First-principles data

FeRh<sub>14</sub>Cu [Amm2, #38] by DFT (r2SCAN) → energy of formation 0.01 eV per atom
Hf5Ru6Sb [Immm] by DFT (r2SCAN) → energy of formation -0.75 eV per atom
Ba<sub>3</sub>Sr<sub>2</sub>InAl<sub>5</sub> [P-6m2, #187] by DFT (r2SCAN) → energy of formation -0.32 eV per atom
C<sub>26</sub>H<sub>32</sub>N<sub>2</sub>O<sub>13</sub> [C2, #5] by r2SCAN+rVV10 → energy of formation -0.42 eV per atom
ordered CuTe<sub>0.75</sub>S<sub>0.25</sub> [Pmn2<sub>1</sub>, #31] by DFT (r2SCAN) → energy of formation -0.10 eV per atom
Ca3Pt2Ge4 [C2/m] by DFT (r2SCAN) → energy of formation -0.84 eV per atom
C<sub>12</sub>H<sub>18</sub>N<sub>2</sub>S<sub>4</sub> [P2<sub>1</sub>/c, #14] by r2SCAN+rVV10 → energy of formation -0.03 eV per atom
UTcS<sub>3</sub> [Pnma, #62] by DFT (r2SCAN) → energy of formation -1.28 eV per atom
TmCuIn [P-62m, #189] by DFT (r2SCAN) → energy of formation -0.50 eV per atom
VPt<sub>9</sub>Al<sub>2</sub> [P4/mmm, #123] by DFT (r2SCAN) → energy of formation -0.67 eV per atom
HfTi<sub>3</sub>Sb<sub>2</sub>As<sub>2</sub> [P3m1, #156] by DFT (r2SCAN) → energy of formation -0.87 eV per atom
Ba<sub>3</sub>RhZn<sub>3</sub> [C2/m, #12] by DFT (r2SCAN) → energy of formation -0.26 eV per atom
ScCu<sub>4</sub>Ga [F-43m, #216] by DFT (r2SCAN) → energy of formation -0.28 eV per atom
YCuAs2 [P4/nmm] by DFT (r2SCAN) → energy of formation -0.93 eV per atom
ZrTa<sub>3</sub>Fe<sub>8</sub> [R3m, #160] by DFT (r2SCAN) → energy of formation -0.09 eV per atom
K<sub>3</sub>Y<sub>2</sub>PuO<sub>6</sub> [C2/m, #12] by DFT (r2SCAN) → energy of formation -2.91 eV per atom
Co3O2F4 [C2/m] by r2SCAN+U → energy of formation -1.82 eV per atom
CsNaZrSe3 [Cmcm] by r2SCAN+rVV10 → energy of formation -1.55 eV per atom
Mn<sub>2</sub>Cr(PO<sub>4</sub>)<sub>3</sub> [C2/c, #15] by r2SCAN+U → energy of formation -2.30 eV per atom
K<sub>2</sub>U<sub>3</sub>TaO<sub>12</sub> [C2/m, #12] by r2SCAN+U → energy of formation -3.08 eV per atom
Bi2TiO5 [Cmcm] by DFT (r2SCAN) → energy of formation -1.97 eV per atom
AgCuSn<sub>2</sub>S<sub>4</sub> [Fmm2, #42] by DFT (r2SCAN) → energy of formation -0.31 eV per atom
Au<sub>8</sub>Ga<sub>2</sub>Sn [C2/m, #12] by DFT (r2SCAN) → energy of formation -0.07 eV per atom
PaInBi<sub>2</sub> [P4/mmm, #123] by r2SCAN+rVV10 → energy of formation -0.23 eV per atom